Computed values

HISS gives CoOsBaO6 (space group No. 149) a computed largest spacing between adjacent energy levels near the Fermi level of 2.287 eV, a computed occupied-unoccupied gap of 2.287 eV and a largest on-site spin moment of 0.573 Bohr magnetons.
r2SCAN predicts that an ordered Mg0.25Cd0.25Zn0.5O(100) slab (space group No. 119) (11.1 Å thick) has an ionization energy of 4.57 eV.
HSE06 predicts that a Ti2Hf3C2N3(010) slab (space group No. 44) (8.9 Å thick) (remark: doubtful) has an electronic density of states near the Fermi level (within about 0.2 eV) of 0.174 states/eV per atom.
PBEsol predicts that a RhV2C(11-20) slab (space group No. 160) (8.5 Å thick) has a surface energy σ of 3.17 J/m2.
r2SCAN gives a Se dopant on a Bi site (SeBi) in Bi2Si3O9 (space group No. 176) (1 in every 4 substituted) a substitutional energy of 5.34 eV.
r2SCAN gives a Bi dopant on a Mn site (BiMn) in MnCs2Br6 (space group No. 225) (1 in every 4 substituted) a net spin magnetic moment per cell of 10 Bohr magnetons and a largest on-site spin moment of 3.274 Bohr magnetons.
SevenNet-l3i5 (machine-learned potential) gives a neutral La monovacancy (VLa) in Ni3PdLa2As4 (space group No. 115) (30-atom supercell, elemental reference states) an energy of formation of 4.00 eV.
optB88-vdW gives a sheet of tin sesquiselenide (Sn2Se3) (space group No. 164) (1-layer-thick film) a work function Φ of 5.51 eV.
PBEsol predicts that Cu4MnSc5 (space group No. 123) has a cell volume per atom of 16.3 Å³/atom.
HSE06 gives a Pb6S5Te(010) slab (space group No. 12) (12.8 Å thick) an ionization energy of 4.83 eV.
Experiment gives GaP0.75As0.25 (alloy, F-43m) a band gap of 2.12 eV (300 K, indirect, single-crystal epitaxial film, optical measurement). HSE06 predicts that neutral antisite P on the As sublattice (PAs) (site 1 of 2) in ordered GaP0.75As0.25 (space group No. 160) (48-atom supercell) has a computed largest spacing between adjacent energy levels near the Fermi level of 2.053 eV and a computed occupied-unoccupied gap of 2.053 eV.
r2SCAN gives a Co dopant on a Si site (CoSi) in K2NiF4-type calcium orthosilicate (space group No. 139) (1 in every 5 substituted) a net spin magnetic moment per cell of 5 Bohr magnetons and a largest on-site spin moment of 3.233 Bohr magnetons.
r2SCAN gives a CoRh2Cr(100) slab (space group No. 139) (7.4 Å thick) an electronic density of states near the Fermi level (within about 0.2 eV) of 1.134 states/eV per atom, a spin polarisation near the Fermi level of 20.35 % and a largest on-site spin moment of 3.415 Bohr magnetons.
vdW-DF3-opt1 predicts that a (110) film of Al5NiRh2Ru2 (ca. 8 Å thick, outermost ruthenium exchanged for copper) has an electronic density of states near the Fermi level (within about 0.2 eV) of 0.406 states/eV per atom.
rev-vdW-DF2 predicts that Na substituting for Ca in Ca2PdAl3 (space group P63/mmc) (1 in 12) has an electronic density of states near the Fermi level (within about 0.4 eV) of 0.425 states/eV per atom.
HISS gives a TiZrGe(001) slab (space group No. 139) (7.4 Å thick) an electronic density of states near the Fermi level (within about 0.2 eV) of 0.632 states/eV per atom.